Computed values

MgHgGe2P4 [I-4], -1.2% uniaxial strain along [001]
functional: WC
electron effective mass m*: 0.11 m₀

Zn4S2SeTe [Ama2]
functional: AK13
electron effective mass m*: 0.27 m₀

Fe2Te3O12 [P21/c]
functional: DFT-HSE06
remark: not the ground state
electron effective mass m*: 1.33 m₀

Al6 As1 P2 Sb3 [P3m1, #156]
functional: DFT-HSE06
electron effective mass m*: 0.25 m₀

barium chromate [I4$_{1}$/a, #88]
functional: TM
electron effective mass m*: 3.70 m₀

Bi2 Ca1 Mg1 Rb2 [P$\bar{4}$m2, #115]
functional: DFT-r2SCAN
electron effective mass m*: 0.12 m₀

inverse spinel Mg2TiO4 [Imma], -1.5% biaxial strain in the (001) plane
functional: DFT-PBEsol
electron effective mass m*: 1.33 m₀

Cs2MgSi [Cmcm]
functional: DFT-r2SCAN
electron effective mass m*: 0.45 m₀

Br6 Li2 Pd1 [R$\bar{3}$, #148]
functional: BEEF-vdW
remark: doubtful
electron effective mass m*: 1.93 m₀

InB3N4 [Amm2], +0.75% biaxial strain in the (010) plane
functional: DFT-r2SCAN
remark: doubtful: two programs disagree under PBEsol
electron effective mass m*: 0.39 m₀

C6 Cl4 S4 [P2$_{1}$/c, #14], +2.4% [001] uniaxial strain
functional: rVV10
electron effective mass m*: 1.42 m₀

magnesium hexafluorogermanate [P$\bar{3}$1c, #163]
functional: AM05
electron effective mass m*: 0.62 m₀

Ge4 S1 Sn2 Te5 [P3m1, #156]
functional: DFT-PBEsol
remark: doubtful: the gap is so narrow that the bands may be inverted
electron effective mass m*: 0.18 m₀

Li1 Se2 V1 [R3m, #160], -0.75% isotropic strain within the (0001) plane
functional: DFT-HSE06
electron effective mass m*: 0.71 m₀

bromine [Cmce, #64]
functional: r2SCAN+D3(BJ)
remark: doubtful
electron effective mass m*: 1.41 m₀

Al1 As4 Ga7 P4 [R3m, #160]
functional: DFT-r2SCAN
electron effective mass m*: 0.15 m₀